{"compound": "monoclinic niobium bromide (NbBr4)", "space_group": "C2/m, monoclinic", "system": "(100) surface plane", "method": "r2SCAN+rVV10", "surface energy γ [J/m^2]": 0.14}
{"compound": "orthorhombic ZnSnN2", "space_group": "Pna21, orthorhombic", "system": "(210) surface plane", "method": "r2SCAN", "surface energy γ [J/m^2]": 1.68}
{"compound": "hexagonal ErRhIn intermetallic", "space_group": "P-62m, hexagonal", "system": "(10-10) surface plane", "method": "r2SCAN", "surface energy γ [J/m^2]": 1.37}
{"compound": "cubic ThAl2 intermetallic", "space_group": "Fd-3m, cubic", "system": "(211) surface plane", "method": "r2SCAN", "surface energy γ [J/m^2]": 1.28}